{"formula": "Al in the Σ5 (001) twist grain boundary of BCC Mo", "case": "solute concentration at the boundary of 1 atom/0.99 nm²", "xc": "r2SCAN meta-GGA", "remark": "only its sign was checked against measurements", "Rice-Wang change in the work of separation per solute atom (negative if embrittling) (solute left where the cleavage finds it) [eV]": -0.77, "change in the work of separation per area (solute left where the cleavage finds it) [J/m²]": -0.12}
{"formula": "selenium at the Σ5 (310)[001] symmetric tilt grain boundary in fcc copper", "case": "solute concentration at the boundary of 1 atom/0.81 nm²", "xc": "GGA-PBEsol", "remark": "only its sign in r2SCAN was checked against measurements", "Rice-Wang change in the work of separation per solute atom (negative if embrittling) (solute left where the cleavage finds it) [eV]": -1.69}
{"formula": "Pd at the [1-210](10-12) STGB in hcp Ru (tilt axis [1-210], boundary plane (10-12))", "case": "solute concentration at the boundary of 1 atom/0.69 nm²", "xc": "GGA-PBEsol", "remark": "only its sign in r2SCAN was checked against measurements", "Rice-Wang change in the work of separation per solute atom (negative if embrittling) (solute at its most stable site on either fracture surface) [eV]": -0.89}